Computed values

Cu6InGe in Pmm2 by r2SCAN → states at the Fermi level 0.29 per eV per atom